Simulation summary

- Ga$_2$SeTe$_2$ (#160): rev-vdW-DF2 average DOS within approximately ±0.2 eV of the Fermi level 0.423 states/eV per atom
- CuGaZn (Pmmm): DFT (PBEsol) average DOS within approximately ±0.2 eV of the Fermi level 0.288 states/eV per atom, mean Fermi velocity ⟨v$_F$⟩ 10.75 10⁵ m/s
- MgRuP2 (R3m), on the lattice of CdRuP2: DFT (r2SCAN) (remark: doubtful: the average over energy may be far from the value at the Fermi level itself, and can even change the other way) average DOS within approximately ±0.2 eV of the Fermi level 0.825 states/eV per atom
- Mo$_2$Rh$_2$Cu (#107): RPBE average DOS within approximately ±0.2 eV of the Fermi level 0.821 states/eV per atom
- PdFe (Pm-3m): DFT (PBEsol) (remark: not the ground state) average DOS within approximately ±0.2 eV of the Fermi level 1.473 states/eV per atom, mean Fermi velocity ⟨v$_F$⟩ 2.773 10⁵ m/s, DOS spin polarization near E$_F$ -84.28 %, c$_{11}$ 127.0 GPa, c$_{12}$ 209.6 GPa, c$_{44}$ 82.58 GPa
- Ag2CuAl (P-6m2), at 4 GPa: DFT (r2SCAN) average DOS within approximately ±0.2 eV of the Fermi level 0.196 states/eV per atom
- Mo (Im-3m), at 12 GPa: DFT (PBEsol) average DOS within approximately ±0.2 eV of the Fermi level 0.610 states/eV per atom, mean Fermi velocity ⟨v$_F$⟩ 8.354 10⁵ m/s, temperature of fusion (T$_{fus}$) 3226 K [measured: Mo (cubic, Im-3m) at ambient pressure: melting point = 2610 °C, or 2883 K]
- Au (#229): AM05+SOC (remark: doubtful) average DOS within approximately ±0.2 eV of the Fermi level 0.298 states/eV per atom
- HfSiS (#129), in the HfSiSe lattice: r²SCAN+rVV10 (remark: doubtful) average DOS within approximately ±0.2 eV of the Fermi level 0.106 states/eV per atom
- IrPt$_2$Te$_6$ (#12): DFT (r2SCAN) average DOS within approximately ±0.2 eV of the Fermi level 0.207 states/eV per atom
- MgGe$_2$TiTe$_5$ (#156): rev-vdW-DF2 average DOS within approximately ±0.2 eV of the Fermi level 0.411 states/eV per atom, DOS spin polarization near E$_F$ 31.83 %, maximum site-projected spin moment 0.245 μ_B
- Co2TiAl4 (Cm), -2.25% uniaxial strain along [001]: DFT (LDA) average DOS within approximately ±0.2 eV of the Fermi level 0.652 states/eV per atom, energy difference ΔE with respect to the unstrained lattice 2.830 meV/atom, uniaxial stress σ (positive in tension) -2.917 GPa
- TaN (#187): DFT (LDA) average DOS within approximately ±0.2 eV of the Fermi level 0.038 states/eV per atom, VRH shear modulus G 266.3 GPa, Hill Young's modulus E$_H$ 648.3 GPa, energy relative to the P$\bar{6}$2m phase 1.92 meV/atom, Poisson's ratio (Voigt–Reuss–Hill average) 0.217, aggregate compressional wave velocity V$_P$ 6.893 km/s [measured: TaN (hexagonal): Young's modulus = 590 GPa]
- TiWGe (#189): DFT (r2SCAN) average DOS within approximately ±0.2 eV of the Fermi level 0.788 states/eV per atom
- FeB-type MnB: DFT (PBEsol) average DOS within approximately ±0.2 eV of the Fermi level 0.605 states/eV per atom, DOS spin polarization near E$_F$ 29.24 %, maximum site-projected spin moment 1.783 μ_B
- TaRu$_2$Al (#123), sheared by +0.75% between the [100] and [001] axes: DFT (PBEsol) average DOS within approximately ±0.2 eV of the Fermi level 0.227 states/eV per atom, mean Fermi velocity ⟨v$_F$⟩ 4.921 10⁵ m/s, energy difference ΔE with respect to the unstrained lattice 0.303 meV/atom, stress in shear 0.885 GPa
- β-tin Ge (I41/amd): DFT (PBE) average DOS within approximately ±0.2 eV of the Fermi level 0.411 states/eV per atom, mean Fermi velocity ⟨v$_F$⟩ 13.10 10⁵ m/s
- WSbI (#187), in the WBiI lattice: DFT (LDA) average DOS within approximately ±0.2 eV of the Fermi level 0.987 states/eV per atom
- Ga$_3$PAsSb (#156): DFT (r2SCAN) (remark: doubtful) average DOS within approximately ±0.2 eV of the Fermi level 0.013 states/eV per atom
- Co3Pt (Pm-3m), at 15 GPa: DFT (PBEsol) average DOS within approximately ±0.2 eV of the Fermi level 1.214 states/eV per atom, mean Fermi velocity ⟨v$_F$⟩ 3.391 10⁵ m/s, DOS spin polarization near E$_F$ -52.21 %, maximum site-projected spin moment 1.645 μ_B
- Cr$_4$N (#215): revPBE average DOS within approximately ±0.2 eV of the Fermi level 1.530 states/eV per atom
- AlBCSe (#156), in the AlBCS lattice: DFT (LDA) average DOS within approximately ±0.2 eV of the Fermi level 0.241 states/eV per atom, mean Fermi velocity ⟨v$_F$⟩ 9.982 10⁵ m/s
- HfCoNiSi$_2$ (#119), sheared by +1.2% between the [001] and [110] axes: DFT (PBE) average DOS within approximately ±0.2 eV of the Fermi level 0.536 states/eV per atom, DOS spin polarization near E$_F$ 9.43 %, maximum site-projected spin moment 0.524 μ_B
- BiTiO$_3$ (#221), P = 8 GPa: DFT (PBEsol) average DOS within approximately ±0.2 eV of the Fermi level 0.430 states/eV per atom